Calculated properties

Within MEAM (force field), Fe3Pt (I4/mmm) is found to have an elastic stiffness constant C$_{44}$ of 89.00 GPa and a Voigt-Reuss-Hill Poisson ratio ν$_{VRH}$ of 0.374.

AcCsSSe (R3m) was studied in MACE-MPA-0 (machine-learned potential), where its elastic stiffness constant C$_{44}$ equals 3.15 GPa, its Voigt-Reuss-Hill Poisson ratio ν$_{VRH}$ equals 0.358, its longitudinal sound speed in the polycrystalline material equals 2.618 km s⁻¹, its polycrystalline transverse sound velocity equals 1.232 km s⁻¹ and its Debye temperature derived from elastic moduli equals 123.2 K.

NiTeS$_2$ (R$\bar{3}$m) was studied in MACE-MPA-0 (machine-learned potential), where its elastic stiffness constant C$_{44}$ equals 2.90 GPa and its Voigt-Reuss-Hill Poisson ratio ν$_{VRH}$ equals 0.426.

α-tungstia (P4/nmm) was studied in PET-OMAD-S (machine-learned potential), where its elastic stiffness constant C$_{44}$ equals 57.98 GPa, its Voigt-Reuss-Hill Poisson ratio ν$_{VRH}$ equals 0.268, its longitudinal sound speed in the polycrystalline material equals 6.577 km s⁻¹, its polycrystalline transverse sound velocity equals 3.700 km s⁻¹ and its Debye temperature derived from elastic moduli equals 509.6 K. Measurements on WO3 (phase not stated) find a Debye temperature of 380 K (1 to 55 K, calorimetric, heat capacity).